Calculated properties

Compound; Space group; System; Functional; Remark; Result
WPtS2Se2; P-3m1; -; PBE+D3(BJ); -; "density 8.761 g/cm³; mean distance to the nearest neighbour 2.469 Å; lattice constant a 3.457 Å; lattice constant c 11.01 Å; mean distance from the W site to its 6 nearest neighbours 2.564 Å"
NbAlCr2Se6; R3, No. 146; (0001)-plane biaxial strain: +0.75%; revPBE; -; "density of states within about 0.2 eV of the Fermi level 0.284 states/eV per atom; spin polarisation near the Fermi level -77.85 %; largest spin moment on one atom 2.563 μB"
Cu2AgNi; I-4m2, No. 119; +1.2% [110] uniaxial strain; GGA-PBEsol; -; volume 12 Å³ per atom
FePtPd2Ni4; Pmm2; +1% biaxial strain in the (010) plane; EAM (force field); -; volume 12 Å³ per atom
PdPtFe2; P4/mmm, No. 123; -; SCAN; -; net moment 1.8 μB per atom
In2Ga8As5Sb5; Cm; -1% biaxial strain in the (001) plane; GGA-PBEsol; -; mean in-plane stress, positive in tension -1.097 GPa
NiCoRuSi6; P3m1, No. 156; at p = 4.5 GPa; SevenNet-0 (machine-learned potential); -; volume 13 Å³ per atom
SnSi3C2Ge2; P3m1, No. 156; -; LDA; doubtful: it includes the strain energy of another functional's geometry; energy of formation 0.3 eV per atom
ScB2N3; Fmm2, No. 42; -; LDA; -; energy of formation -1.2 eV per atom
TiPt3SSe7; P3m1; +1.2% biaxial strain in the (11-20) plane; PBE+D3(BJ); -; volume 20 Å³ per atom
CdPbTe2; P3m1, No. 156; -; GGA-PBEsol; doubtful; hole mass (harmonic mean over directions) 0.436 m_e
IrRu; P4/mmm, No. 123; (001)-plane biaxial strain: +0.75%; MACE-MPA-0 (machine-learned potential); without LO-TO splitting; top optical phonon 133 cm⁻¹
GdScO3; Pnma; -; MS2; -; calculated band gap 4.0 eV
TiHf2TaSi4; Pmmm; -; WC; -; density of states within about 0.2 eV of the Fermi level 0.525 states/eV per atom
GaSbN2; P3m1, No. 156; at p = 0.5 GPa; vdW-DF2; -; volume 18 Å³ per atom
CrSSe; P3m1; +1% biaxial strain in the (0001) plane, other dimensions held; rev-vdW-DF2; -; net moment 0.7 μB per atom